Computed values

compound; system; theory; remark; result
amorphous In-Zn oxide (In:Zn = 1:1); "Zn atom (bonded to 3 O and 1 H; to 4 O without the defect; 1.77 Å from the defect) at an O vacancy holding one H (charge -1; as H on metal; the missing O was bonded to 1 In and 2 Zn; nearest metals Zn at 1.7 Å, In at 1.9 Å, Zn at 2.0 Å, Zn at 3.1 Å and Zn at 3.4 Å)"; r2SCAN; "such values missed their lab check; a learned potential made the glass; it may ionize in a larger cell; metals trap two of the electrons, and in HSE06 such forms are almost never as stable as charge +1"; "zinc-67 quadrupolar coupling C_Q -20.2 MHz; quadrupolar asymmetry 0.65"
near-interface Si dangling bond with three Si back-bonds at SiO2/Si(001) in model 3; 0.8 Å into the Si from interface 2, total charge 0, reaction: Si• + H2O → Si-OH + H; r2SCAN+rVV10 + transition-state theory with a kT/h prefactor; "one path at one site in one model; the bonds that change differ from those named; the released atom ends up bonded, not free; an end point may not be fully relaxed; the reactants have a lower arrangement; not checked against measurements"; "log₁₀ of the forward reaction rate (s⁻¹) including zero-point energy at 125 °C 4.5; log₁₀ of the forward reaction rate (s⁻¹) including zero-point energy at 400 °C 8.2"
amorphous oxide of Ga and Zn in the atomic ratio 1:1; "Zn atom (neighbours O at 1.93, 1.98, 2.23 and 2.36 Å; H at 1.69 Å; nearest metal Zn at 2.74 Å; 1.69 Å from the defect) at interstitial H (charge -1; as H on metal; nearest metals Zn at 1.7 Å, Zn at 1.7 Å, Zn at 2.8 Å, Zn at 3.1 Å and Ga at 3.2 Å)"; r2SCAN; "such values missed their lab check; a learned potential made the glass; usually not the lowest form at this charge"; "zinc-67 quadrupolar coupling C_Q 22.4 MHz; quadrupolar asymmetry 0.58"
baddeleyite-type hafnium dioxide; vacancy–Lu complex (V_O–Lu_Hf), charge -1, on the O site with 4 Hf at 2.14 to 2.25 Å, atom: Hf with 6 O at 2.05 to 2.23 Å, 2.2 Å from the defect; PBEsol ΔSCF on r2SCAN geometries; "such values missed their lab check, which had only other elements; the frozen core may make Hf's shifts 10 to 20% too large"; Hf 4f core-level shift relative to the perfect crystal -0.82 eV